DFT results

hybrid DFT (HSE06) gives the Al_Ge-S_Ge associate in alpha-Ge (at the measured lattice, charge 0, spin 1/2, about C3v symmetry, nucleus: Ge with 4 Ge at 2.45 to 2.46 Å, 9.78 Å from the atom with the most spin, mean of 3 alike) (remark: the cell is far too small for this state; sensitive to the k-mesh; rough, as it's sensitive to the k-mesh; the isotropic part lacks core polarization) an isotropic ⁷³Ge hyperfine constant of -5.72 MHz and an anisotropic ⁷³Ge hyperfine coupling constant b (A∥ = a + 2b) of -0.09 MHz.
PBEsol on HSE06 geometries predicts that P on Ge's site next to P on Si's site in zinc-blende SiGe (space group F-43m) (an ordered alloy, charge +1, spin 1/2, about C3v symmetry, nucleus: Ge with 4 Si at 2.40 Å, 5.98 Å from the atom with the most spin, mean of 3 alike) (remark: the isotropic part lacks core polarization) has an isotropic ⁷³Ge hyperfine constant of -10.5 MHz and an anisotropic ⁷³Ge hyperfine coupling constant b (A∥ = a + 2b) of -0.49 MHz.
hybrid DFT (HSE06) predicts that the Rh_Ge defect in argutite (GeO2) (charge +1, spin 1, about D2h symmetry, nucleus: Ge with 6 O at 1.85 to 1.90 Å, 3.47 Å from the atom with the most spin, mean of 4 alike) (remark: the isotropic part lacks core polarization) has an isotropic ⁷³Ge hyperfine constant of 1.15 MHz and an anisotropic ⁷³Ge hyperfine coupling constant b (A∥ = a + 2b) of -0.08 MHz.